Calculated properties

Within DFT (r2SCAN), Hf3Cr on amorphous HfSiO4 (remark: a learned potential made the glass; this method failed a lab check: effective work function on HfO₂) is found to have a Φm,eff of 4.02 eV.

a Zr3Pt electrode on a-HfSiO4 was studied in DFT (r2SCAN) (remark: a learned potential made the glass; this method failed a lab check: effective work function on HfO₂), where its Φm,eff equals 3.89 eV.

an Au3Al electrode on a-SiO2 was studied in DFT (r2SCAN) (remark: a learned potential made the glass), where its Φm,eff equals 4.38 eV, its work function of the separated electrode equals 4.75 eV and its unrelaxed work of adhesion equals 0.304 J/m^2.

Within DFT (r2SCAN), Mo3Sn on amorphous Al2O3 (remark: a learned potential made the glass; this method failed a lab check: effective work function on HfO₂) is found to have a Φm,eff of 4.22 eV.

a ScTa electrode on a-HfO2 was studied in DFT (r2SCAN) (remark: a learned potential made the glass; this method failed a lab check: effective work function on HfO₂), where its Φm,eff equals 3.29 eV.

a RuV electrode on a-ZrO2 was studied in DFT (r2SCAN) (remark: a learned potential made the glass; this method failed a lab check: effective work function on HfO₂), where its Φm,eff equals 4.10 eV.

Within DFT (r2SCAN), a Re3Be electrode on a-SiO2 (remark: a learned potential made the glass) is found to have a Φm,eff of 4.15 eV, a work function of the separated electrode of 4.41 eV and an unrelaxed work of adhesion of 1.59 J/m^2.

a CoNb electrode on a-Al2O3 was studied in DFT (r2SCAN) (remark: a learned potential made the glass; this method failed a lab check: effective work function on HfO₂), where its Φm,eff equals 3.88 eV.